Computed values

TaNbC2 (tantalum niobium carbide) (space group No. 187); DFT (PBE); mean density of states in a window of roughly ±0.2 eV centred on E_F 0.420 states/eV per atom; average v_F 6.313 10⁵ m/s